Simulation summary

Q: What does RPBE give for interstitial C at the asymmetric 35.4° grain boundary (1 -4 1)/(-11 -4 5) (Σ27) in fcc Rh (site ranked 16 of 129 from the most stable by a learned potential, 1.09 solute atoms per nm²) (remark: not checked against measurements)?
A: The E<sub>seg</sub> relative to the most stable site in bulk Rh (negative if bound) is -0.53 eV.